DFT results

At the r2SCAN+U level, MnSc2NpO8 (manganese scandium neptunium oxide) (space group Cmmm) shows an average QTAIM charge of Mn of 2.05 e, an average QTAIM charge of Sc of 2.12 e, an average QTAIM charge of Np of 2.86 e and an average QTAIM charge of O of -1.15 e.